DFT results

[rev-vdW-DF2] ScBr₃ on the Al/Sc-terminated (111) surface of Al₃Sc at an initial H coverage of 10.3 atoms nm⁻², 1.16 nm² cell: nearest-neighbour Sc_ads–Al_surf distance = 2.91 Å, nearest-neighbour Br_ads–Sc_surf distance = 2.84 Å, Sc-Br bond length of the adsorbed species = 2.58 Å